Q: What does r2SCAN give for Al₆PtSi₄Y₂ (R-3m)?
A: The electrons per atom (filled shells, Y 4d) is 2.1, the band centre from the Fermi level (filled shells, Y 4d) is -2.97 eV, the electrons per atom (filled shells, Pt 5d) is 9.0, the band centre from the Fermi level (filled shells, Pt 5d) is -4.84 eV, the electrons per atom (filled shells, Al 3p) is 2.0 and the band centre from the Fermi level (filled shells, Al 3p) is -4.56 eV.